First-principles data

At the LDA level, BaSrO4 [Cmmm] shows a static dielectric constant of 19.1.

According to PBEsol, CuAg [I41/amd] has a DOS within ~0.2 eV of EF of 0.295 states/eV per atom, an average Fermi velocity of 11.25 10⁵ m/s, a Hill shear modulus of 26.56 GPa, a modulus of elasticity (Hill average) of 74.89 GPa, an elastic stiffness c11 of 149.2 GPa and an elastic stiffness c12 of 143.4 GPa.

At the LAK level, B2NP [I-42d, tetragonal] shows a directional harmonic mean hole mass ⟨1/mh*⟩⁻¹ of 0.866 m_e.

According to r2SCAN, Ti2In [Cmcm, orthorhombic] (-2.25% biaxial strain in the (001) plane) (remark: without LO-TO splitting) has a highest Γ-point phonon frequency of 299 cm⁻¹.

At the HSE06 level, Rb2CuAgZn2Se4 [C2/m] (-2.4% uniaxial strain along [100], other dimensions held) shows a calculated minimum vertical band gap of 2.840 eV.

At the optB88-vdW level, ordered IrAsTe0.25Se0.75 [R3, rhombohedral] shows a mean atomic volume of 19.2 Å^3/atom.

According to LDA, HfZr2S2Se4 [P3m1, trigonal] (at 1.5 GPa) has a calculated bandgap energy of 0.17 eV.

According to HSE06, BeMg3Se4 [I-42m, tetragonal] has a density of 3.478 g/cc, an average nearest-neighbor distance of 2.380 Å, an a of 5.767 Å, a lattice parameter c of 11.42 Å and a mean distance between the magnesium site and the 4 closest atoms of 2.573 Å.

According to r²SCAN+D3(BJ), ordered MgBr0.5I1.5 [Pm, monoclinic] has a mean atomic volume of 32.7 Å^3/atom.

According to r2SCAN, ordered Ba0.8Ca0.2Te [I4/mmm, tetragonal] (+2.4% biaxial strain in the (110) plane) (remark: without LO-TO splitting) has a highest Γ-point phonon frequency of 150 cm⁻¹.

At the r²SCAN+SOC level, BeHg3Te2S2 [Cmm2, orthorhombic] shows a ΔEf of -0.33 eV/atom.

At the PBEsol level, ordered In0.75Al0.25P0.75Sb0.25 [Pmm2, orthorhombic] (+2% biaxial strain in the (100) plane) shows an elastic strain energy of 7.887 meV atom⁻¹ and an average in-plane normal stress (+ tensile, − compressive) of 2.381 GPa.

At the PET-OMat-S (machine-learned potential) level, ordered NbAs0.25P0.75 [Cm, monoclinic] shows a ΔEf of -0.90 eV/atom.

At the EAM (force field) level, L12 TaCo3 [Pm-3m] (+2.4% biaxial strain in the (111) plane, other dimensions held) (remark: without LO-TO splitting) shows a highest Γ-point phonon frequency of 261 cm⁻¹.

According to r2SCAN, ordered Ga0.25In0.5Al0.25N [Cmmm, orthorhombic] has a mean atomic volume of 11.2 Å^3/atom.

According to PBEsol+D3(BJ), ordered In0.5Al0.25Ga0.25S [Cm, monoclinic] (remark: doubtful: it includes the strain energy of another functional's geometry) has a ΔEf of -0.71 eV/atom.

According to PBEsol, ordered Ga0.25Al0.75As0.75Sb0.25 [Pmm2, orthorhombic] has a polycrystalline P-wave velocity of 5.198 km s⁻¹, a polycrystalline transverse sound velocity of 2.938 km s⁻¹ and an elastic Debye temperature θD of 336.0 K.

At the PBEsol level, ordered Cd0.25Hg0.5Zn0.25Te0.5S0.5 [Cm, monoclinic] shows a ΔEf of -0.31 eV/atom.

According to HSE06, InAuSb2 [Pmm2, orthorhombic] (on the lattice of InGaSb2) has a calculated bandgap energy of 0.00 eV.

According to HSE06, MnRuNiAl [F-43m, cubic] (+0.75% uniaxial strain along [001]) has a DOS within ~0.2 eV of EF of 0.351 states/eV per atom, a spin polarization near the Fermi level of 26.18 %, a maximum local spin moment of 3.990 μB, an elastic strain energy of 0.431 meV atom⁻¹ and a σ_uniaxial (tensile > 0) of 1.411 GPa.

According to PET-MAD-S 1.6 (machine-learned potential), Ta3VC4 [Pm-3m] has a ΔEf of -0.68 eV/atom.

According to PBEsol, SnHfO3 [R3m, rhombohedral] has a calculated minimum vertical band gap of 2.619 eV.

According to SevenNet-0 (machine-learned potential), In3Al2SbTe6 [C2/m] has a Hill shear modulus of 15.01 GPa, a modulus of elasticity (Hill average) of 38.87 GPa, a Γ-point frequency of the computational cell's topmost phonon branch of 208.8 cm⁻¹, a mixing energy relative to InSbTe2 and InAlTe2 in the R-3m structure of 1.959 meV atom⁻¹, a Voigt-Reuss-Hill Poisson ratio ν_VRH of 0.294 and a polycrystalline P-wave velocity of 2.993 km s⁻¹.

At the LDA level, Li2TlAsS4 [I-42m, tetragonal] (remark: doubtful) shows an electron effective mass m* of 0.77 m_e.

According to mBEEF, KLaTi2O6 [P4/mmm, tetragonal] has a calculated bandgap energy of 2.34 eV.

According to PBEsol, ordered Al0.5In1.5S3 [Cm, monoclinic] has an electron effective mass m* of 0.29 m_e.

At the HSEsol level, MgScAg2 [Fm-3m, cubic] (on the lattice of MgScCu2) shows a DOS within ~0.2 eV of EF of 0.438 states/eV per atom and an average Fermi velocity of 7.250 10⁵ m/s.

According to WC, LaMoN3 [Pmc2_1, orthorhombic] (remark: doubtful: it relaxed to a cell whose proportions differ from the given one's by over 8%) has a mean atomic volume of 12.9 Å^3/atom.

At the LDA level, NbWSi2C4 [P3m1, trigonal] shows a DOS within ~0.2 eV of EF of 0.369 states/eV per atom.

At the HSE06 level, TiZrIn [I4mm, tetragonal] shows a mean atomic volume of 20.5 Å^3/atom.

According to PBEsol, half-Heusler HfPtGe [F-43m, cubic] has a mean atomic volume of 18.9 Å^3/atom.

At the LDA level, RbHgBiF6 [P312] (remark: doubtful: it includes the strain energy of another functional's geometry) shows a ΔEf of -2.29 eV/atom.